Simulation summary

r²SCAN gives the (11-20) surface of Ga3AlP2Sb2 (R3m) (6.1 Å film) an avg. NN distance rNN of 2.424 Å, a slab thickness between the outermost nuclei of 4.915 Å and a shortest interatomic distance d_min of 2.317 Å.

r²SCAN predicts that the (11-20) surface of La3GeS2 (P-3m1) (8.5 Å film) has an avg. NN distance rNN of 2.888 Å, a slab thickness between the outermost nuclei of 6.605 Å and a shortest interatomic distance d_min of 2.845 Å.

r²SCAN gives Mg2ScZn(110) surface (#99) (17.8 Å thick layer) an avg. NN distance rNN of 2.887 Å, a slab thickness between the outermost nuclei of 15.89 Å and a shortest interatomic distance d_min of 2.779 Å.

r²SCAN gives Pb2Sn2S3Se(10-10) surface (#166) (3.6 Å thick layer) an avg. NN distance rNN of 2.631 Å, a slab thickness between the outermost nuclei of 2.969 Å and a shortest interatomic distance d_min of 2.451 Å.

r²SCAN gives the (001) surface of Cr3Rh4 (C2/m) (11.6 Å film) an avg. NN distance rNN of 2.469 Å, a slab thickness between the outermost nuclei of 10.61 Å and a shortest interatomic distance d_min of 2.437 Å.

GGA-PBEsol gives a slab model of the (110) surface of MgSc3Pd2 (approximately 12 Å thick, with Cd on the outermost Mg sites) an avg. NN distance rNN of 2.768 Å, a distance between the outermost atomic planes of 9.530 Å and a minimum distance d_min from a substitution site to any atom in the rest of the slab of 2.937 Å.

GGA-PBEsol gives a slab model of the (100) surface of NiAu5 (~13 Å slab cut parallel to {100} of the tetragonal parent structure, with Zn occupying the outermost Au sites) an avg. NN distance rNN of 2.587 Å, a distance between the outermost atomic planes of 11.00 Å and a minimum distance d_min from a substitution site to any atom in the rest of the slab of 2.460 Å.

GGA-PBEsol predicts that a slab model of the (101) surface of WGe2 (approximately 12 Å thick, with Si on the outermost Ge sites) has an avg. NN distance rNN of 2.628 Å, a distance between the outermost atomic planes of 10.96 Å and a minimum distance d_min from a substitution site to any atom in the rest of the slab of 2.592 Å.

HSE predicts that the (100) surface of CrBO4 (I-4) (4.6 Å film) has an avg. NN distance rNN of 1.491 Å, a slab thickness between the outermost nuclei of 2.254 Å and a shortest interatomic distance d_min of 1.422 Å.

GGA-PBEsol gives a slab model of the (001) surface of CsHg2GaSe4 (~9 Å thick, indexed on the ordered crystal's axes, outermost Hg replaced by Zn) an avg. NN distance rNN of 2.530 Å, a distance between the outermost atomic planes of 7.285 Å and a minimum distance d_min from a substitution site to any atom in the rest of the slab of 2.270 Å.

r²SCAN gives RbCuFCl2(100) surface (#140) (7.3 Å thick layer) an avg. NN distance rNN of 2.312 Å, a slab thickness between the outermost nuclei of 6.727 Å and a shortest interatomic distance d_min of 1.951 Å.

HSE predicts that CdZn2S2Se(10-10) surface (#186) (3.4 Å thick layer) has an avg. NN distance rNN of 2.311 Å, a slab thickness between the outermost nuclei of 2.256 Å and a shortest interatomic distance d_min of 2.252 Å.

r²SCAN gives SrNi4In2(101) surface (#140) (5.5 Å thick layer) an avg. NN distance rNN of 2.491 Å, a slab thickness between the outermost nuclei of 4.695 Å and a shortest interatomic distance d_min of 2.252 Å.

GGA-PBEsol gives a slab model of the (110) surface of Ti2VSn (~12 Å thick, indexed on the ordered crystal's axes, outermost Sn replaced by Pb) an avg. NN distance rNN of 2.669 Å, a distance between the outermost atomic planes of 10.34 Å and a minimum distance d_min from a substitution site to any atom in the rest of the slab of 2.920 Å.

HSE predicts that Mg2Ta2O7(010) surface (#2) (15.4 Å thick layer) has an avg. NN distance rNN of 1.912 Å, a slab thickness between the outermost nuclei of 14.25 Å and a shortest interatomic distance d_min of 1.825 Å.

r²SCAN predicts that HfRhNiSn(110) surface (#216) (9.0 Å thick layer) has an avg. NN distance rNN of 2.632 Å, a slab thickness between the outermost nuclei of 7.018 Å and a shortest interatomic distance d_min of 2.583 Å.

r²SCAN gives Ag4Sn(101) surface (#87) (10.6 Å thick layer) an avg. NN distance rNN of 2.828 Å, a slab thickness between the outermost nuclei of 9.389 Å and a shortest interatomic distance d_min of 2.760 Å.

r²SCAN predicts that the (110) surface of MgZr3Pt2PdAl2 (Amm2) (6.9 Å film) has an avg. NN distance rNN of 2.607 Å, a slab thickness between the outermost nuclei of 6.297 Å and a shortest interatomic distance d_min of 2.462 Å.

r²SCAN gives the (100) surface of Ba3Sr2Pt (Immm) (8.8 Å film) an avg. NN distance rNN of 3.414 Å, a slab thickness between the outermost nuclei of 7.017 Å and a shortest interatomic distance d_min of 2.977 Å.

r²SCAN predicts that the (101) surface of Ti2Co2Pd (P4/mbm) (6.6 Å film) has an avg. NN distance rNN of 2.366 Å, a slab thickness between the outermost nuclei of 5.982 Å and a shortest interatomic distance d_min of 2.250 Å.

r²SCAN gives SrMo3W3S8 (#1) (remark: doubtful: the cells may differ in a second way, such as a distortion that only some of them made, so their differences needn't come from the stated change) an avg. NN distance rNN of 2.448 Å, a lattice parameter a of 6.576 Å, a unit-cell parameter b of 6.622 Å, a lattice parameter c of 6.685 Å, an avg. distance from Mo to its 9 NNs of 2.583 Å and an avg. distance from W to its 9 NNs of 2.568 Å.

r²SCAN predicts that CuFe2S3(010) surface (#62) (4.8 Å thick layer) has an avg. NN distance rNN of 2.137 Å, a slab thickness between the outermost nuclei of 3.987 Å and a shortest interatomic distance d_min of 2.093 Å.

GGA-PBEsol predicts that a slab model of the (110) surface of Sc5GeS4 (≈12-Å-thick layer, film plane {210} in the underlying cubic frame, outermost Sc exchanged for Y) has an avg. NN distance rNN of 2.541 Å, a distance between the outermost atomic planes of 10.93 Å and a minimum distance d_min from a substitution site to any atom in the rest of the slab of 2.532 Å.

r²SCAN predicts that the (11-20) surface of Mg2Pd3Sb (P-3m1) (9.1 Å film) has an avg. NN distance rNN of 2.681 Å, a slab thickness between the outermost nuclei of 7.085 Å and a shortest interatomic distance d_min of 2.609 Å.

r²SCAN predicts that rock salt TaC(001) surface (#225) (8.9 Å thick layer) has an avg. NN distance rNN of 2.131 Å, a slab thickness between the outermost nuclei of 6.804 Å and a shortest interatomic distance d_min of 2.036 Å.

r²SCAN gives La4Sc(110) surface (#139) (5.1 Å thick layer) an avg. NN distance rNN of 3.376 Å, a slab thickness between the outermost nuclei of 2.616 Å and a shortest interatomic distance d_min of 3.190 Å.

r²SCAN gives Ti2MoGa2(100) surface (#127) (13.5 Å thick layer) an avg. NN distance rNN of 2.565 Å, a slab thickness between the outermost nuclei of 12.58 Å and a shortest interatomic distance d_min of 2.459 Å.

r²SCAN gives Pt4AgZn5(101) surface (#123) (8.4 Å thick layer) an avg. NN distance rNN of 2.586 Å, a slab thickness between the outermost nuclei of 7.615 Å and a shortest interatomic distance d_min of 2.532 Å.

HSE gives Ag2HgSiS3Te(010) surface (#8) (7.9 Å thick layer) an avg. NN distance rNN of 2.315 Å, a slab thickness between the outermost nuclei of 7.712 Å and a shortest interatomic distance d_min of 2.055 Å.

GGA-PBEsol predicts that Au2SnSb(11-20) surface (#160) (10.3 Å thick layer) has an avg. NN distance rNN of 2.746 Å, a slab thickness between the outermost nuclei of 9.016 Å and a shortest interatomic distance d_min of 2.680 Å.

r²SCAN predicts that ZrTa2N(100) surface (#129) (4.9 Å thick layer) has an avg. NN distance rNN of 2.241 Å, a slab thickness between the outermost nuclei of 3.166 Å and a shortest interatomic distance d_min of 1.955 Å.

r²SCAN gives La2PtSe(10-10) surface (#166) (12.0 Å thick layer) an avg. NN distance rNN of 2.902 Å, a slab thickness between the outermost nuclei of 10.78 Å and a shortest interatomic distance d_min of 2.764 Å.